First-principles data

## otherwise H-covered Ge(001)-2×1, reaction SiCl3* + H* → SiCl2* + HCl(g) (elimination from an adsorbed fragment; the group's Cl leaves with the other site's H, and its Si atom bonds to that site) at the two atoms of one dimer (Ge-SiCl3 and Ge-H), 2.56 nm² cell
r2SCAN+rVV10 results
d(Cl–H) at the TS (bond formed): 1.35 angstrom
d(Si–Ge) at the TS (bond formed): 3.27 angstrom
TS bond length of the Si–Cl bond that is cleaved: 3.35 angstrom
TS bond length of the Ge–H bond that is cleaved: 2.17 angstrom
lower bound on the magnitude of the imaginary frequency at the transition state: 69 cm^-1